Calculated properties

When Rh thermal ALD on Rh(100) with Rh(acac)(CO)₂ as the precursor and N₂H₄ as the co-reactant (doses: 10 Pa for 2 s then 100 Pa for 10 s, with 5 s purges, acac: acetylacetonate) is calculated with a mean-field microkinetic model on RPBE//rev-vdW-DF2 (worse than guessing on published processes) (remark: this model missed its lab check; the model has no sink for the precursor's carbon, so any that stays limits growth; saturation is unsure, as dense layers rebuild the surface; no growth of Rh, with solid C favoured; that may be false, as this functional puts deposition too far uphill), the net areal density of Rh atoms added per cycle at 100 °C is 0.00 atoms/nm², the net areal density of Rh atoms added per cycle at 200 °C is 0.00 atoms/nm², the net areal density of Rh atoms added per cycle at 300 °C is 0.00 atoms/nm² and the net areal density of Rh atoms added per cycle at 400 °C is 0.052 atoms/nm².